First-principles data

## Ti_Ta substitutional defect in amorphous Ni₅₀Ta₅₀, arithmetic mean over sites
DFT-r2SCAN results
remark: this method missed its lab check; a learned potential made the glass; only 2 sites gave a value; sites were chosen for an easy hop of the host's atom
activation energy offset from tantalum self-diffusion by vacancy hopping (migration energy difference minus vacancy binding energy): -0.16 eV

## Ga_Ta substitutional defect in amorphous TaC, arithmetic mean over sites
PBEsol on r2SCAN geometries results
remark: not checked against measurements; a learned potential made the glass; some hops end in hardly any well; some hops differ from the host atom's; other atoms move most in some hops; some hops don't start from their lowest state; only 2 sites gave a value; sites were chosen for an easy hop of the host's atom
activation energy offset from tantalum self-diffusion by vacancy hopping (migration energy difference minus vacancy binding energy): -1.81 eV